Computed values

When a surface Ti atom (bonded to 5 N, and to O of the adsorbate; 0.2 Å above the adsorbate-free surface's top heavy atom) beside intact adsorbed butanal on bare TiN(100) surface (coverage = 0.86/nm2) is calculated with r²SCAN on r²SCAN+rVV10 geometries, the Bader effective charge of titanium in the ground state is 2.01 e and the Q_Bader of Ti (final state, incl. core-hole charge) is 1.65 e. We ran r²SCAN on the O vacancy next to the Ti vacancy in rutile TiO₂ (charge -2, atom: Ti with 5 O at 1.79 to 2.01 Å, 2.2 Å from the defect) and found that its ground-state partial charge on titanium from Bader analysis is 2.26 e and its change in Ti Bader charge relative to the perfect crystal is -0.08 e.